First-principles data

| Crystal | Symmetry | Case | Theory | E_vac − E_VBM [eV] |
|---|---|---|---|---|
| Ba2HN | R-3m | (10-14) facet, Ba termination above NH, from the bulk band edges | HSE06 | 2.70 |
| CaIr2P2 | P3221 | (10-10) facet, P termination above Ca, from the bulk band edges | r2SCAN | 3.92 |